Computed values

| crystal | symmetry | functional | result | lab value |
|---|---|---|---|---|
| HgVW | P4/nmm | DFT (r2SCAN) | mass density 14.12 g/cm3; E$_{coh}$ 4.23 eV atom⁻¹; N(E$_{F}$) 0.342 per eV per atom | - |
| O$_{41}$V$_{2}$Zr$_{18}$ | P-1 | r2SCAN+U | mass density 5.63 g/cm3; decomposition energy ΔE$_{d}$ (compound minus competing phases) 59 meV/atom | - |
| Cu3HfTa3O12 | R3c | DFT (r2SCAN) | mass density 8.32 g/cm3; decomposition energy ΔE$_{d}$ (compound minus competing phases) 95 meV/atom; E$_{coh}$ 6.42 eV atom⁻¹; N(E$_{F}$) 0.45 per eV per atom | - |
| BKMgO$_{3}$ | P2$_{1}$3 | DFT (r2SCAN) | mass density 2.58 g/cm3; decomposition energy ΔE$_{d}$ (compound minus competing phases) 3 meV/atom; E$_{coh}$ 5.50 eV atom⁻¹ | density = 2.543 g/cm³ (powder, X-ray density, X-ray diffraction) |
| KGaO2 | I-42d | rev-vdW-DF2 | mass density 3.85 g/cm3; decomposition energy ΔE$_{d}$ (compound minus competing phases) -124 meV/atom | KGaO2 (Pbca): density = 3.78 g/cm³ |
| S$_{2}$SeSnTi | Pnma | r2SCAN+rVV10 | mass density 4.59 g/cm3; decomposition energy ΔE$_{d}$ (compound minus competing phases) 33 meV/atom; E$_{coh}$ 4.50 eV atom⁻¹ | - |
| Ga$_{2}$La$_{2}$Ru$_{5}$ | R-3m | DFT (r2SCAN) | mass density 9.44 g/cm3; decomposition energy ΔE$_{d}$ (compound minus competing phases) 102 meV/atom; E$_{coh}$ 5.30 eV atom⁻¹; N(E$_{F}$) 0.83 per eV per atom | - |
| Ta7C6Bi2 | P-3m1 | DFT (r2SCAN) | mass density 13.65 g/cm3; decomposition energy ΔE$_{d}$ (compound minus competing phases) 97 meV/atom; E$_{coh}$ 7.58 eV atom⁻¹; N(E$_{F}$) 0.42 per eV per atom | - |
| K$_{6}$Nb$_{5}$O$_{28}$V$_{5}$ | P31m | DFT (r2SCAN) | mass density 3.56 g/cm3; E$_{coh}$ 5.82 eV atom⁻¹ | - |
| SeY | R3m | DFT (r2SCAN) | mass density 5.76 g/cm3; decomposition energy ΔE$_{d}$ (compound minus competing phases) 9 meV/atom; E$_{coh}$ 5.33 eV atom⁻¹; N(E$_{F}$) 0.21 per eV per atom | - |
| PrNi2Sb2 | P4/nmm | DFT (r2SCAN) | mass density 8.36 g/cm3; decomposition energy ΔE$_{d}$ (compound minus competing phases) -7 meV/atom; N(E$_{F}$) 0.41 per eV per atom | - |
| Ca$_{7}$Mg$_{2}$N$_{6}$ | C2/m | r2SCAN+U | mass density 2.93 g/cm3; decomposition energy ΔE$_{d}$ (compound minus competing phases) 50 meV/atom | - |